Within DFT-PBEsol, Co (P63/mmc) (one-dimensional strain normal to (10-10), laterally clamped) is found to have a longitudinal modulus (at small strain) of 417 GPa.